K2PdTe2 (potassium palladium telluride) (Immm) by r2SCAN meta-GGA → net magnetization 0.00 μB per atom
SnGeO4 (P3121) by r2SCAN meta-GGA → E_f -1.62 eV/atom